| formula | space group | system | theory | remark | result |
|---|---|---|---|---|---|
| elementary step Ta(HBr)(NH)Br(ad) → Ta(NH)Br(ad) + HBr(ad) on ε-TaN(10-11) terminated by N atoms | - | - | optB88-vdW//rev-vdW-DF2 | the same calculation in rev-vdW-DF2 missed its lab check; the saddle is mainly another motion than the bond's breaking; further bonds break past the saddle | activation barrier from the adsorbed reactant 0.47 eV |
| SiCl4 adsorbed on Si-terminated C54-TiSi2(111) | - | - | rev-vdW-DF2 | - | zero-point energy change on adsorption 0.02 eV; net Bader charge on the adsorbate -0.05 e; work function change on adsorption (one adsorbate per 1.36 nm²) -0.07 eV; highest harmonic wavenumber of the adsorbate 593 cm-1 |
| amorphous HfO<sub>2</sub> with 6.7 OH/nm² | - | reaction [CH3O3S]* + HfCp(NMe2)3 → NMe2* + [CH3O3S]Hf(C5H5)(NMe2)2* (HfCp(NMe2)3 = (cyclopentadienyl)tris(dimethylamido)hafnium) at a full inhibitor layer of methanesulfonic acid (bound by MeSO3H + OH* → CH3SO3* + H2O; 4.2 per nm²), less one molecule per cell,, 1.19 nm² cell, gas at 10 Pa | transition-state theory on ωB97M-V//r2SCAN+rVV10 | not checked against measurements; from a constrained structure, not a true saddle; one patch of a glass that a learned potential made; the reference layer relaxed to a lower form; with estimated vibrations | log10 of the rate constant of the reaction from the adsorbed state in s⁻¹ (250 °C) -8.4 |
| H<sub>3</sub>O⁺-mediated Si–N hydrolysis in the SiN_x cluster model Si(NH<sub>2</sub>)<sub>2</sub>(OH)-NH<sub>2</sub> in aqueous acid | - | 3 further explicit waters, etchant at 1 mol/L, an alternative to the lowest path found, associative path | PBE0-D3(BJ)/SMD//B3LYP-D4 | this method missed its lab check; a structure keeps a stray imaginary mode; ωB97M-V's Si-N barriers are far below those from measured etch rates | Gibbs energy barrier at 25 °C (largest rise from the reactants or any minimum reached first) 33.8 kJ/mol |
| gas-phase reaction Nb(NMe2)5 + H2O → Nb(NMe2)4(OH) + HNMe2 | - | - | transition-state theory on r2SCAN-D4//PBE0-D3(BJ) | not checked against measurements; the reactants first form a complex; the barrier from the reactants' complex may be much higher | log10 of the rate per molecule in s⁻¹ under 100 Pa of the co-reactant (200 °C) 3.1; log10 of the rate per molecule in s⁻¹ under 100 Pa of the co-reactant (300 °C) 2.9; log10 of the rate per molecule in s⁻¹ under 100 Pa of the co-reactant (400 °C) 2.7 |
| the reaction MoOBr3* → MoBr3* + O* on Mo(321) | - | - | rev-vdW-DF2 | this method missed its lab check; further bonds break past the saddle; the top lies below the separated reactants or products | activation barrier from the adsorbed reactant 0.25 eV |
| amorphous indium gallium zinc oxide with an atomic ratio of In:Ga:Zn = 1:4:1 | - | In atom (bonded to 5 O; 2.01 Å from the defect) at an O vacancy (charge 0; the missing O was bonded to 1 In and 2 Ga; nearest metals Ga at 1.6 Å, Ga at 1.7 Å, In at 2.0 Å, Ga at 3.0 Å and Ga at 3.3 Å) | DFT (r2SCAN) | not checked against measurements; a learned potential made the glass; with the core hole its sign may differ | initial-state In 1s binding-energy shift (relative to its element's mean in the defect-free film) 0.14 eV; initial-state In 1s binding-energy shift (relative to the same atom without the defect) 0.39 eV |
| polar orthorhombic (Pca21) ZrO<sub>2</sub> with Ti on 9.38% of the cation sites | - | stress-free, one quasi-random Zr29Ti3O64 cell, lowest unconstrained path found for polarization reversal in 32 formula units | DFT (r2SCAN) | not checked against measurements | switching barrier 16.6 meV per formula unit |
| amorphous TiO2 with 4.1 OH per nm², carrying the product of O-H* + MoCl5 → O-MoCl4* + HCl | - | reaction MoCl4* + H2 → MoHCl3* + HCl, 1.46 nm² cell, gas at 10 Pa | transition-state theory on r2SCAN+rVV10 | not checked against measurements; one patch of a glass that a learned potential made | log10 of the rate constant of desorption of the gaseous product in s⁻¹ (250 °C) 10.5; log10 of the reaction probability per collision (250 °C) -14.6 |
| amorphous indium gallium zinc oxide with an atomic ratio of In:Ga:Zn = 2:1:1 | - | In atom (bonded to 6 O at 2.08 to 2.26 Å), defect-free, quenched sample 2 | HSE06 on r2SCAN geometries | such values missed their lab check, which had only other elements; a learned potential made the glass | quadrupole coupling C_Q of ¹¹⁵In 196 MHz |
| a-Si<sub>3</sub>N<sub>4</sub> with 4.3 NH<sub>2</sub>/nm² and 4.3 NH/nm² | - | WF6 adsorbed on a full inhibitor layer of acetic acid (bound by AcOH + NH2* → C2H3O2* + NH3; 4.3 per nm²), 1.16 nm² cell | optB88-vdW//r2SCAN+rVV10 | not checked against measurements; one patch of a glass that a learned potential made; the slab has a lower form | molecular adsorption energy (negative if bound) -0.56 eV |
| amorphous indium gallium zinc oxide with an atomic ratio of In:Ga:Zn = 5:1:6 | - | O atom (bonded to 3 In and 1 Zn at 2.14 to 2.25 Å), defect-free, quenched sample 2 | DFT (r2SCAN) | such values missed their lab check; a learned potential made the glass; the sign means little, as η is near 1 | quadrupole coupling C_Q of ¹⁷O -1.68 MHz; field-gradient asymmetry η 0.93 |
| bare Cu(111) slab | - | bis(cyclopentadienyl)ruthenium adsorbed on a full inhibitor layer of pyridine (bound by pyridine → C5H4N* + ½ H2; 4.7 per nm²), less one molecule per cell,, 1.48 nm² cell | optB88-vdW//r2SCAN+rVV10 | not checked against measurements | molecular adsorption energy (negative if bound) -0.81 eV |
| surface step RuCl4* + B* → RuCl3* + BCl* on the (0001) face of ruthenium | - | - | RPBE//rev-vdW-DF2 | the saddle is only one stage's, and another may be higher; DFT didn't follow the whole path | activation barrier from the separately adsorbed reactants 0.63 eV |
| magnesium- and tantalum-codoped wurtzite AlN, with 16.7% and 8.33% of cation sites occupied, respectively | - | (0001) film at +2% biaxial strain, one quasi-random Al36Mg8Ta4N48 cell, single domain | DFT (LDA) | the same calculation in r2SCAN+rVV10 missed its lab check | piezoelectric constant d33,f of a clamped film (along its normal) 12.79 pm/V |
| bare Pt(111) slab | - | reaction C2H5O* → C2H4O + H* at a full inhibitor layer of ethanol (bound by EtOH → C2H5O* + ½ H2; 4.2 per nm²), 1.67 nm² cell | transition-state theory on optB88-vdW//r2SCAN+rVV10 | r2SCAN+rVV10 missed its lab check on layers' densities and losses; other bonds change too | Arrhenius activation energy of the forward reaction (250 °C) 0.79 eV; log10 of the rate constant of the forward reaction in s⁻¹ (250 °C) 5.9; log10 of the reverse rate constant in s⁻¹ (250 °C) 10.7; Arrhenius activation energy of desorption of the gaseous product (250 °C) 0.72 eV; log10 of the rate constant of desorption of the gaseous product in s⁻¹ (250 °C) 9.4 |
| bare CoSi<sub>2</sub>(111) slab whose topmost trilayer is Si–Co–Si | - | C atom (in C2H5Zn; bonded to 3 H and C) of reacted ZnEt2 (split into C2H5Zn (on Co and Si) and C2H5 (on Si)), coverage 0.91 per nm² | RPBE ΔSCF on r2SCAN+rVV10 geometries | its lab check passed, but had no case like this; other products may be lower | core-level C 1s binding energy (from the Fermi level, calibrated to one measured line) 283.84 eV |
| clean Si(111)-2×2 with adatoms | - | reaction BCl3(g) → BCl2* + Cl* (dissociative adsorption; BCl2 goes to the Si rest atom and Cl to the Si adatom) at an adatom and the nearest rest atom (bare Si and bare Si), 1.54 nm² cell | RPBE//r2SCAN+rVV10 | not checked against measurements | adsorption energy before reaction (negative if bound) -0.44 eV; reaction energy (from the separated reactants to the product) -1.32 eV |
| Rh(111) (clean surface) | - | intact adsorbed iPrOH, coverage 1.01 per nm² | r2SCAN on r2SCAN+rVV10 geometries | - | work function with the adsorbate 4.18 eV |
| Cu3Au-type HfRh<sub>3</sub> | - | (001) top surface, current along [100], single crystal with fully diffuse surfaces | r2SCAN + a Boltzmann size-effect model | not checked against measurements; its bulk resistivity comes from a calculation that missed its lab check | square-wire resistivity at 295 K (5 nm wide) 23.8 μΩ cm; square-wire resistivity at 295 K (10 nm wide) 17.7 μΩ cm; square-wire resistivity at 295 K (20 nm wide) 14.4 μΩ cm |
| 3C-GaP | - | interstitial copper atom, in the growth that favours it most, with chemical potentials relative to the elements of 0 eV for Cu | r2SCAN with HSE06 band edges | a lower state may be missing; not checked against measurements | formation energy with Fermi level at valence band top (charge +1) 0.66 eV; formation energy with Fermi level at valence band top (charge 0) 2.77 eV; formation energy with Fermi level at valence band top (charge -1) 5.14 eV; formation energy with Fermi level in mid gap 1.79 eV |
| Al<sub>3</sub>Ti | I4/mmm | vacancy on the titanium sublattice, D022 structure | PBEsol + defect scattering theory | not checked against measurements | residual resistivity in the dilute limit (averaged over directions) 40.0 μΩ cm per at.% |
| alpha-GaN | - | scandium at the gallium position neighboring a vacancy on the gallium sublattice, net spin 2 μB at charge -1 and 1 μB at charge -2 | hybrid DFT (HSE06) | the carrier changes its orbital on the way; from an extrapolated curve; such barriers missed their lab check, and real ones can be far lower | classical capture barrier from the configuration-coordinate curves (hole capture at charge -2) 0.87 eV |
| shorted capacitor of wurtzite Al0.67Sc0.33N (0001) on Pt(111) and under Ti-ended TiN(111) | - | 8 cation planes thick, ordered alloy with zigzag chains of the rarer cation, fcc Pt and rock-salt TiN strained to fit the film, abrupt single-domain model, polarized toward the top interface, planes counted from the interface that the polarization points away from | r2SCAN+rVV10 | not checked against measurements; the top electrode is strained by up to 5.6% | out-of-plane polar cation-anion offset in cation plane 7 0.49 Å; out-of-plane polar cation-anion offset in cation plane 8 0.53 Å |